Simulation summary

r2SCAN+rVV10 run on LaCl3(10-10), top La atom (originally bonded to 8 Cl) carrying 3 NMe2 (the surface has 3 Cl fewer), 1.96 nm² surface cell (remark: a state may be metastable) finished: q_Bader(La) = 2.07 e, total Bader charge on the ligands = -1.72 e, Δz(La), outward positive = 0.67 Å, minimum bond length of the La atom to the surface = 2.95 Å, remaining back-bond count of the La atom to the surface = 4
r2SCAN+rVV10 run on bare hexagonal La2O3(0001), top La atom (originally bonded to 6 O) carrying 3 Cl and 2 CO (the surface has 3 H on its O atoms), 1.20 nm² cell (remark: a state may be metastable) finished: q_Bader(La) = 2.12 e, total Bader charge on the ligands = -2.34 e, Δz(La), outward positive = 1.40 Å, minimum bond length of the La atom to the surface = 2.32 Å, remaining back-bond count of the La atom to the surface = 3